Task: estimate the hybrid DFT (HSE06) result for Mn4Rh4CuIr3Si4 in P-43m (remark: doubtful: it includes the strain energy of another functional's geometry).
Answer: energy of formation -0.70 eV/atom

Q: What does PET-OMat-S (machine-learned potential) give for Fe3Co2Pt6Ni intermetallic in Amm2?
A: The energy of formation is -0.18 eV/atom.

Task: estimate the PET-MAD-S 1.6 (machine-learned potential) result for the cadmium mercury titanium selenide CdHgTiSe4 in I-4.
Answer: energy of formation -0.75 eV/atom

Task: estimate the DFT-PBEsol result for the magnesium niobium oxide Mg2NbO3 in P-3m1.
Answer: energy of formation -2.44 eV/atom

Task: estimate the hybrid DFT (HSE06) result for ZrIrSb in P-62m.
Answer: energy of formation -0.86 eV/atom

Task: estimate the MACE-MPA-0 (machine-learned potential) result for the calcium scandium bismuth oxide Ca2ScBiO6 in R-3.
Answer: energy of formation -2.57 eV/atom

Task: estimate the PET-OMat-S (machine-learned potential) result for a sheet of Pb2SSe.
Answer: energy of formation -0.49 eV/atom

Task: estimate the DFT (r2SCAN) result for C4H7I2NS2 in Cc.
Answer: energy of formation -0.16 eV/atom